Computed values

low-cristobalite SiO$_{2}$(101) carrying 4.9 single (Q³) SiOH groups per 100 Å², reaction O-Zr(C5H5)(NMe2)2* + OH → O-Zr(C5H5)(NMe2)(NMeCH2)* + H2O (hydrogen abstraction by a radical; following O-H* + ZrCp(NMe2)3 → O-Zr(C5H5)(NMe2)2* + HNMe2; the grafted Zr is bonded to one O of the surface), slab area 1.63 nm² per cell by r2SCAN+rVV10 → vacuum-aligned highest occupied eigenvalue of the initial slab -5.35 eV, energy of the slab's lowest unoccupied state relative to the vacuum level before reaction -1.30 eV, position of the slab's highest filled level on the vacuum scale following the reaction and release of any volatile product -3.67 eV, energy of the slab's lowest unoccupied state relative to the vacuum level after reaction and removal of any gas-phase product -2.24 eV